TiVSiGe in Pm by DFT (LDA) => cell volume per atom 13.8 Å^3/atom